Simulation summary

- TiMoN2 (space group P-6m2), ordered P-6m2 structure with 6% unlike-atom pairs: PET-MAD-S 1.6 (machine-learned potential) volume 9.9 Å³ per atom
- SnSi3CGe3 (space group Amm2), +1% strain applied along the [010] axis: DFT-PBE volume 19.3 Å³ per atom
- φ-AgIn2 (space group I4/mcm): DFT-PBEsol (remark: doubtful: the k-mesh, or the interpolation on it, may be too coarse) density of states within about 0.2 eV of the Fermi level 0.400 states/eV per atom
- GeSn2 (space group P-3m1), P = 1.5 GPa: DFT-PBE lattice constant a 4.441 Å, lattice constant c 10.92 Å, density 5.521 g/cm³, mean distance to the nearest neighbour 2.669 Å, shortest distance from Ge to its first shell of neighbours 2.655 Å, longest distance from Ge to its first shell of neighbours 2.698 Å
- ZrHfO4 (space group P4/mmm), P = 15 GPa: MACE-MPA-0 (machine-learned potential) lowest optical phonon at the zone centre (negative if imaginary) -143.8 cm⁻¹
- Ti4FeIr2Cu (space group R-3m): DFT-PBE calculated band gap 0.00 eV
- Li2SrV2O7 (space group Cmcm): PBE+U net magnetic moment 0.00 μB per atom
- TaMo3N4 (space group P2/m), +2.25% uniaxial strain along [001], other dimensions held: DFT-PBE density of states within about 0.2 eV of the Fermi level 0.516 states/eV per atom, energy relative to the unstrained cell 12.01 meV/atom, uniaxial stress, positive in tension 16.17 GPa